First-principles data

1. C₄Hf₃NZr₂ (No. 166): r²SCAN unit cell dimension a 3.288 Å, c-axis lattice parameter 40.17 Å
2. NpS₂(001) slab (No. 129), 7.5 Å slab: PBEsol+SOC density of electronic states g(E) within roughly 0.2 eV on either side of the Fermi level 1.959 states/eV per atom, largest local magnetic moment (spin contribution) 3.174 μ_B, maximum magnitude of the site-projected orbital moment 2.568 μ_B
3. Mo₄Nb₂TaW (No. 10): SG4 cell volume per atom 16.1 A^3/atom
4. Co₂IrNi(112̄0) slab (No. 187), 5.2 Å slab: HSE density of electronic states g(E) within roughly 0.2 eV on either side of the Fermi level 0.287 states/eV per atom, spin polarization near the Fermi level 11.48 %, largest local magnetic moment (spin contribution) 2.264 μ_B
5. Mo₃Ta₂W₃ (No. 25): r²SCAN+D3(BJ)-ATM density of electronic states g(E) within roughly 0.4 eV on either side of the Fermi level 0.442 states/eV per atom
6. Ca₂Ni(001) slab (No. 63), 11.9 Å slab: HSE WF 2.69 eV
7. NbO₄Zr(110) slab (No. 109), 9.6 Å slab: SevenNet-0 (machine-learned potential) surface energy 0.87 J/m²
8. BaBi₂Pd₄ (No. 136), cadmium incorporated on the bismuth sublattice, 1-in-8 replacement: HSE substitution energy E_sub 0.37 eV